[DFT (PBEsol)] Cu₂CdSiSe₂Te₂ (Fmm2): lowest optical phonon at the zone centre (negative if imaginary) = 40.19 cm⁻¹, mean lattice thermal conductivity at 300 K = 3.608 W/(m K), mean lattice thermal conductivity at 300 K with a single isotope of each element = 3.656 W/(m K)
[r2SCAN+D3(BJ)] HfZrS₄ (P3̄m1), SL with (m, n) = (1, 1): volume = 22.4 Å³/atom
[vdW-DF] BiSbSTeSe (Cm), +2% biaxial strain in the (100) plane: energy relative to the unstrained cell = 4.766 meV/atom, mean in-plane stress, positive in tension = 1.083 GPa
[DFT (r2SCAN)] Sc₂GaAl₂N₅ (R3̄m): hole mass (harmonic mean over directions) = 0.610 m_e